Calculated properties

| compound | symmetry | system | functional | remark | result |
|---|---|---|---|---|---|
| CuS(0001)/Hf2N2S(0001) interface | - | - | r2SCAN+rVV10 | - | shortest interfacial contact distance 2.01 Å; interface dipole potential step ΔV 0.06 eV |
| La3IrIn | Cmmm | - | r2SCAN | - | zz component of the Ir electric-field-gradient tensor in its principal axis system -35.9 ×10²¹ V/m²; quadrupole asymmetry parameter for iridium 0.81; abs(C_Q) for Ir 708 MHz; max. NQR freq. (Ir) 390 MHz |
| PbBi2Te4/MoTe2 heterobilayer | - | - | HSE06 with a spin-orbit shift | unreliable, as it has next to no gap | calculated bandgap of MoTe2 1.367 eV; calculated bandgap of PbBi2Te4 0.449 eV |
| CsH5P2O6 | C2/c | holes | HSE06 + spin-orbit coupling | The holes are so heavy that they may hop rather than move in bands, which the calculation assumes | Seebeck coefficient α for a doping density of 1e+18/cm³ at 600 K 811 μV/K; Seebeck coefficient α for a doping density of 1e+19/cm³ at 600 K 613 μV/K; Seebeck coefficient α for a doping density of 1e+20/cm³ at 600 K 414 μV/K; Seebeck coefficient α for a doping density of 1e+21/cm³ at 600 K 215 μV/K |
| M-LiTa3O8 | - | O_i center | r2SCAN with HSE06 band edges | - | ZPL energy for electron capture by the +1 charge state 3.13 eV; relaxation energy for electron capture in charge state +1 1.44 eV; vertical emission energy for radiative electron capture by the +1 state 1.69 eV |
| moganite-type aluminium phosphate | - | at 300 K | r2SCAN | - | four-phonon scattering as a percentage of all scattering of heat-carrying phonons 6; percentage of lattice thermal conductivity from wave-like tunnelling 11 |
| SrPdIrO6 | P-31c | - | r2SCAN | - | zz component of the Ir electric-field-gradient tensor in its principal axis system 9.98 ×10²¹ V/m²; quadrupole asymmetry parameter for iridium 0.00 |
| Ca3Pt6Si2 | Im-3m | - | r2SCAN | - | ħω_p 2.81 eV; RMS Fermi velocity 4.38 ×10⁵ m/s; interconnect figure of merit ρλ 29.5 ×10⁻¹⁶ Ω m² |